At the r²SCAN+SOC level, monoclinic Nb6C5 in C2/m, monoclinic (structure optimized with r2SCAN, axes chosen so that b > a > c) shows a ρ·λ (constant-MFP model, with ρ taken as 3/Tr σ) of 16.5 ×10⁻¹⁶ Ω m². At the transition-state theory on rev-vdW-DF2//r²SCAN+rVV10 level, the reaction N-H* + Sn(NMe2)4 → N-Sn(NMe2)3* + HNMe2 (first ligand exchange) on α-cristobalite SiO2(101) with 4.9 NH2 per nm² (1.63 nm² cell) (remark: r2SCAN+rVV10 missed its lab check on barriers; the surface is metastable, as it has a lower form) shows a lg(k/s⁻¹), adsorbed state → TS, at 100 °C of 4.4, a lg(k/s⁻¹), adsorbed state → TS, at 200 °C of 6.2, a lg(k/s⁻¹), adsorbed state → TS, at 300 °C of 7.3 and a lg(k/s⁻¹), adsorbed state → TS, at 400 °C of 8.1. According to RPBE//rev-vdW-DF2, the reaction CHCCHCCH* + O* → CHCCHCC* + OH* on Ru(0001) (remark: not checked against measurements) has a Δ_rE for separately adsorbed species of 0.78 eV. At the r²SCAN+rVV10 level, AlN(10-10), with one OH on each top Al and one H on each top N, after adsorbing 4.3 HF per nm² (0.93 nm² slab cell) (remark: a rebuilt layer, which a real surface needn't reach; the starting surface has a lower form) shows a change in the vacuum level from the unmodified surface, with potentials aligned deep in the slab of -1.26 eV. At the r²SCAN+rVV10 level, hydroxylated wurtzite ZnO(0001) with 5.6 bridging OH per nm², in which 3.7 OH per nm² have been swapped for Br (1.08 nm² slab cell) (remark: from a provisional projection; the polar slab has an unscreened field) shows a mean ICOHP for Br-Zn pairs where the added Br binds to 2 Zn of -1.36 eV and a mean Br-Zn bond order (ICOBI) for added Br bonded to 2 Zn of 0.24. At the r2SCAN level, polar orthorhombic (Pca21) ZrO2 with Al on 6.25% of the cation sites, Gd on 6.25% of the cation sites and compensating vacancies on 3.12% of the O sites (stress-free, one quasi-random Zr28Al2Gd2O62 cell) (remark: not checked against measurements; a more distorted form of the stress-free polar phase is lower) shows a tr(ε_∞)/3 of 4.82. At the LAK on r²SCAN geometries level, a Ga atom (neighbours O at 1.81, 1.87, 1.99 and 2.02 Å; nearest metal Ga at 3.05 Å; 1.84 Å from the defect) at an O vacancy (charge +1; the missing O was bonded to 3 Ga; nearest metals Ga at 1.8 Å, Ga at 1.8 Å, Ga at 2.6 Å, Ga at 3.5 Å and Ga at 3.5 Å) in a-Ga-Zn-O (cation ratio Ga:Zn = 2:1) (remark: not checked against measurements; a learned potential made the glass; the isotropic part lacks core polarization; this form is never the stable one in HSE06) shows a ⁶⁹Ga Fermi-contact hyperfine constant of 217 MHz, a principal ⁶⁹Ga hyperfine coupling constant of smallest magnitude of 199 MHz, a ⁶⁹Ga hyperfine principal value (intermediate in magnitude) of 202 MHz and a largest-magnitude ⁶⁹Ga A-tensor principal component of 249 MHz. At the RPBE//rev-vdW-DF2 level, the reaction Ti(NH3)F* → Ti(NH3)* + F* on N/Ti-terminated TiN(100) (remark: the top lies below the separated reactants or products) shows a transition-state energy relative to the adsorbed reactant of 0.71 eV.